Within LAK on r²SCAN geometries, an O atom (bonded to 3 Ga; 3.78 Å from the defect) at an O vacancy holding two H (charge +2; as one H on metal and a hydroxyl; the missing O was bonded to 3 Ga; nearest metals Ga at 1.9 Å, Ga at 2.2 Å, Ga at 2.3 Å, In at 3.5 Å and Ga at 3.7 Å) in amorphous In-Ga-O with In:Ga = 1:5 (remark: such values missed their lab check; a learned potential made the glass) is found to have a quadrupole coupling C_Q of ¹⁷O of 5.65 MHz.
Within HSE06 ΔSCF on r²SCAN geometries, the complex formed by Hf-site Sc and O-site S ($\mathrm{Sc_{Hf}}$–$\mathrm{S_{O}}$) in m-hafnium oxide (charge +1, on the O site with 3 Hf at 2.04 to 2.14 Å, atom: O with 1 S at 1.70 Å, 2 Hf at 2.14 to 2.22 Å and 1 Sc at 2.27 Å, 1.7 Å from the defect) (remark: such values missed their lab check) is found to have a core-level O 1s binding-energy shift (relative to the same site in the perfect crystal) of 2.27 eV and a core-level O 1s binding-energy shift (relative to the mean over O's sites in the perfect crystal) of 2.01 eV.
Within DFT-r2SCAN, H_i defect in amorphous In-W-Zn oxide, cation ratio In:W:Zn = 3:1:2 (charge -1, as a hydroxyl whose O is bonded to Zn at 2.15 Å, Zn at 2.17 Å, In at 2.19 Å, with the next O 1.97 Å from H) (remark: a learned potential made the glass; this method's wavenumbers just missed their lab check) is found to have a harmonic O-H stretch wavenumber of 3492 cm-1, a O-H bond length of 0.977 Å and a Bader charge of H of 0.57 e.
SiH$_3$N(CH$_3$)$_2$ adsorbed on Si-terminated NbSi$_2$(10$\bar{1}$2) precovered with 9.1 Cl per nm² (1.53 nm² cell) was studied in optB88-vdW//rev-vdW-DF2 (remark: the layer has a lower arrangement that the search missed; the search may have missed a lower arrangement of the layer; may include a further rebuilding of the surface; a rough estimate, and no saddle; the path's top lies elsewhere), where its energy to press the molecule through the layer, relative to the gas equals 0.41 eV.
Mo interstitial migration in theta-alumina (C2/m) (path: the lowest for long-range travel along one line, charge +2) was studied in DFT-PBEsol (remark: a rival form or path lies close; the supercell may bias an open shell's anisotropy; not checked against measurements), where its slope of the migration barrier with tensile biaxial strain in the (001) plane equals -456 meV/% and its slope of the migration barrier with tensile strain under uniaxial stress along [100] equals -168 meV/%.
the reaction O3* → O2* + O* on Rh(211) precovered with 7.5 O per nm² (1.07 nm² cell) was studied in harmonic transition-state theory on RPBE//rev-vdW-DF2 (remark: an adsorbed state may be short-lived; the layer rearranges into a higher form than its reference, and a lower one may exist; no saddle, as the path falls straight to the products), where its log10 of the backward rate constant in s⁻¹ (300 °C, per site at unit coverages) equals -5.7.
Within DFT-HSE06, the complex formed by a Be-site vacancy and Be-site Ti ($\mathrm{V_{Be}}$–$\mathrm{Ti_{Be}}$) in alpha-beryllium oxide (in the lowest form on its migration path) (remark: a rival form or path lies close; not checked against measurements) is found to have a relaxation volume (charge 0) of 8.5 Å³.
Within DFT-r2SCAN, Ge at the (11$\bar{2}$1)[1$\bar{1}$00] symmetric tilt grain boundary of hcp Ru (substituting for Ru 0.7 Å from the boundary plane, one solute atom per 0.84 nm²) (remark: this method missed its lab check) is found to have a segregation energy from a substitutional site in bulk Ru (negative if bound) of -0.72 eV.
An In atom (with a share of the trapped electrons; neighbours O at 2.11, 2.15 and 2.17 Å; nearest metal Zn at 2.52 Å; 1.65 Å from the defect) at an O vacancy with one H 3.5 Å away (charge -1; as H on metal; the missing O was bonded to 1 In and 3 Zn; the metals nearest to the vacant site are In at 1.6 Å, Zn at 1.9 Å, Zn at 2.6 Å, Zn at 2.6 Å and Zn at 3.0 Å) in amorphous In-Zn-O with In:Zn = 1:5 was studied in DFT-r2SCAN (remark: a learned potential made the glass; metals trap two of the electrons, and in HSE06 such forms are almost never as stable as charge +1; includes a lasting rearrangement of the glass), where its gain of s electrons in the atom's sphere (relative to the same atom without the defect) equals 0.22.
the second transition state in the aqueous oxidation of the Si-Si bond of SiH(OH)-Si on an edge of a ten-atom cage cut from silicon and capped with H, as on a (100) face (a cluster model of silicon) by H2O2 with HCl (3 further explicit waters, etchant at 1 mol/L, its parts already together, multistep oxidation; at this point: Si-O forms, Si-Si breaks, O-O breaks and 2 H transfers) was studied in ωB97M-V/SMD//B3LYP-D4, where its Si-Si Wiberg bond order (bond to the leaving group) equals 0.80, its intrinsic atomic orbital charge on the central Si equals 0.87 e and its intrinsic atomic orbital charge on the leaving Si equals 0.01 e.
Within DFT-HSE06, N on O's site next to Ti on Hf's site in HfZrO4 (Pc) (an ordered alloy, in its lowest form at each charge) (remark: its two charges lie on unlike sites or axes; not checked against measurements) is found to have a transition level above valence band (+1/-1) of 2.14 eV, a pressure coefficient of the transition level's height above the valence band (+1/-1) of -1 meV/GPa and a pressure coefficient of the transition level's depth below the conduction band (+1/-1) of 11 meV/GPa.
A Zn atom (bonded to 5 O at 2.00 to 2.14 Å) in amorphous multicomponent oxide with In, Ga and Zn cations in a mole ratio of 1:2:1 (defect-free, quenched sample 6) was studied in DFT-r2SCAN (remark: such values missed their lab check; a learned potential made the glass), where its quadrupole coupling C_Q of ⁶⁷Zn equals 22.4 MHz and its field-gradient asymmetry η equals 0.56.
Within HISS, the complex formed by interstitial N and N-site As ($\mathrm{N_{i}}$–$\mathrm{As_{N}}$) in gallium nitride (net spin 1 μB at charge 0 and 0 μB at charge -1) (remark: the pair isn't bound at some charges; such values missed their lab check) is found to have an emission width at 0 K (hole capture at charge -1) of 0.39 eV.
An O atom (in C4H10AlO; bonded to C and Al, and to Zn of the surface) of the adsorbed product of the step AlMe2(OiPr) → AlMe(OiPr)* + Me* on bare wurtzite ZnO(10-10) (coverage 0.75 per nm²) was studied in r²SCAN ΔSCF on r²SCAN+rVV10 geometries (remark: not checked against measurements; the product may have lower forms), where its core-level O 1s binding-energy shift (relative to O bonded to C and Al in gaseous AlMe2(OiPr)) equals 0.06 eV, its initial-state part of the O 1s shift (relative to O bonded to C and Al in gaseous AlMe2(OiPr)) equals 1.54 eV and its final-state (screening) part of the O 1s shift (relative to O bonded to C and Al in gaseous AlMe2(OiPr)) equals -1.48 eV.
Within r²SCAN+rVV10, the CHF$_3$/Si$_{0.5}$Ge$_{0.5}$(100) adsorption system, clean p(2×2) substrate with buckled dimers (coverage 0.82 per nm², intact) (remark: one random arrangement of the alloy) is found to have a net Bader charge on the adsorbate of -0.04 e and a vacuum level shift on adsorption of -0.20 eV.
A Hf atom (bonded to 6 O at 1.93 to 2.24 Å; 1.3 Å into the amorphous HfO2 from the SiO2/HfO2 interface nearest the channel's lower face) in a stack of HfO$_2$ on (001) Si with a nitrided SiO$_2$ IL was studied in PBEsol ΔSCF on HSE06 geometries (remark: atoms' shifts narrowly missed their lab check; one small model of the interface; a final state kept from drawing electrons into an empty level; the frozen core made Hf's shifts 21% too large in test molecules), where its core-level Hf 4f binding-energy shift (relative to the mean line inside the amorphous HfO2) equals 0.07 eV, its initial-state part of the Hf 4f shift (relative to the mean line inside the amorphous HfO2) equals -0.08 eV and its final-state (screening) part of the Hf 4f shift (relative to the mean line inside the amorphous HfO2) equals 0.15 eV.
A Ga atom (bonded to 5 O; 3.50 Å from the defect) at interstitial H (charge -1; as H on metal; nearest metals Ga at 1.7 Å, In at 1.9 Å, In at 2.4 Å, Ga at 2.9 Å and Ga at 3.4 Å) in amorphous In-Ga-O with In:Ga = 1:2 was studied in LAK on r²SCAN geometries (remark: such values missed their lab check; a learned potential made the glass; usually not the lowest form at this charge), where its quadrupole coupling C_Q of ⁷¹Ga equals 13.2 MHz.
Within HSE06-D3(BJ)//r²SCAN+rVV10, the etch step Cl(g) → Cl (on its neighbour Si), with none of the surface's bonds parted (the first reaction of Cl• near the Si-Si back bond of (*O)(*Si)(*SiCl)SiCl; O inserted in one of its back bonds) on (2×1)-reconstructed Si(100) carrying one Cl on every dimer atom (1.18 nm² cell) (remark: not checked against measurements; a structure isn't fully relaxed; its electronic state is in doubt; without the halogen atom's spin-orbit coupling) is found to have a reaction energy (from the separated reactants to the product) of -1.37 eV.
Within r²SCAN with half a core hole, an O atom (of a hydroxyl; neighbours Ga at 1.88 Å (which has 4 O), In at 2.22 Å (5 O); H at 0.978 Å; 0.98 Å from the defect) at interstitial H (charge +1; as a hydroxyl; nearest metals Ga at 2.3 Å, Zn at 2.5 Å, In at 2.6 Å, Ga at 3.0 Å and In at 3.2 Å) in amorphous multicomponent oxide with In, Ga and Zn cations in a mole ratio of 2:3:1 (1 eV broadening, energy scale calibrated to ZnO's measured peak) (remark: such values missed their lab check; a learned potential made the glass) is found to have an onset of the O K-edge absorption (where the cross-section reaches 0.25 Mb) of 533.84 eV, a centroid of the O K-edge absorption (over 528 to 548 eV) of 539.93 eV, a peak energy of the O K-edge absorption (1st of 2 peaks) of 538.3 eV and a peak energy of the O K-edge absorption (2nd of 2 peaks) of 545.5 eV.
gaseous SiBrI2 (name: bromodiiodosilyl radical) was studied in G0W0@ωB97X-D3(BJ)//ωB97X-D3(BJ) (remark: not checked against measurements), where its binding energy of occupied level 13 (counted from the highest, with levels of like energy grouped) equals 16.1 eV, its binding energy of occupied level 14 (counted from the highest, with levels of like energy grouped) equals 16.6 eV, its binding energy of occupied level 15 (counted from the highest, with levels of like energy grouped) equals 21.4 eV, its binding energy of occupied level 16 (counted from the highest, with levels of like energy grouped) equals 22.1 eV and its binding energy of occupied level 17 (counted from the highest, with levels of like energy grouped) equals 24.7 eV.
A Zn atom (bonded to 4 O; 3.41 Å from the defect) at an O vacancy holding two H (charge 0; as two H on metals; the missing O was bonded to 2 Ga and 1 Zn; nearest metals Ga at 1.8 Å, Ga at 2.1 Å, Zn at 2.1 Å, Ga at 3.5 Å and Zn at 3.7 Å) in amorphous Ga-Zn-O with Ga:Zn = 1:1 was studied in HSE06 on r²SCAN geometries (remark: such values missed their lab check; a learned potential made the glass), where its quadrupole coupling C_Q of ⁶⁷Zn equals 16.7 MHz.
Within r²SCAN+rVV10, the short-circuited TaC(111)/Pca2_1-Hf$_{0.5}$Zr$_{0.5}$O$_2$(001)/TaC(111) heterostructure with each electrode terminated by its Ta plane (8 cation planes thick, ordered alloy, rock-salt TaC strained to fit the film, abrupt single-domain model, polarization counted from cubic fluorite, polarized from bottom to top, with one O moved from the film's outermost layer into the electrode at the bottom interface, one per 79 Å², neutral cell, planes counted from the interface that the polarization points away from) (remark: not checked against measurements) is found to have a defect-induced band shift relative to the Fermi level in cation plane 7 of 0.06 eV and a defect-induced band shift relative to the Fermi level in cation plane 8 of 0.01 eV.
the elementary step CHNC* + * → CH* + CN* on Pt(111) was studied in optB88-vdW//rev-vdW-DF2 (remark: the same calculation in rev-vdW-DF2 missed its lab check), where its activation barrier from the adsorbed reactant equals 1.02 eV.
Within PBEsol on r²SCAN geometries, an extra Ag atom in silicon-rich hydrogenated amorphous silicon nitride (SiN:H) with 13% H (charge 0, mean over cells' lowest sites) (remark: not checked against measurements; the glass is a bond-switching model; the guest binds to a flaw of the glass in some cells) is found to have a solution energy (against bulk Ag) of 1.99 eV and a solution energy (against a free Ag atom) of -1.09 eV.